We ran r2SCAN on Pt interstitial migration in hexagonal tantalum diboride (TaB2) (P6/mmm, no. 191) and found that its magnetic moment of the platinum atom in the minimum-energy configuration is 0 Bohr magnetons, its defect-induced volume change upon relaxation, lowest-energy state is 26.8 Å³ and its closest Pt-B contact in the lowest-energy structure is 2.01 Å.